Formula & Symmetry & Functional & Calculated smallest direct gap [eV] \\
\hline
ScGaAl₂N₄ & P4̄2m & B3LYP & 5.226 \\